Calculated properties

PBEsol+DMFT predicts that orthorhombic Co-Pd-Al compound Co5PdAl6 (Cmmm, no. 65) (+1% [010] uniaxial strain) has a largest lasting moment of a d shell in the paramagnet of 0.294 μB, a largest instantaneous moment of a d shell of 1.343 μB and a mass enhancement of the quasiparticles of 1.524.